Computed values

A (010)-oriented surface of monoclinic Sn3Au3Ca in P21/m (9.4-Å-thick slab) was studied in PET-MAD-S 1.6 (machine-learned potential), where its surface energy equals 0.68 J/m². Within LDA, a (11-20)-oriented surface of trigonal Al4CuAg2Ir in P3m1 (4.2-Å-thick slab) (remark: doubtful: it includes the strain energy of another functional's geometry) is found to have a surface energy of 1.60 J/m². Within r²SCAN, a (001)-oriented surface of tetragonal VOF in P41212 (6.1-Å-thick slab) is found to have a surface energy of 1.42 J/m². Within HSEsol, the (100) surface of Sb5Se5S2 in C2/m (13.1 Å film) (remark: doubtful: it includes the strain energy of another functional's geometry) is found to have a surface energy of 0.18 J/m².